First-principles data

Crystal & Space group & Method & Density of states within about 0.4 eV of the Fermi energy [states/eV per atom] \\
\hline
GaBAsSb & No. 25 & vdW-DF-C09 & 0.063 \\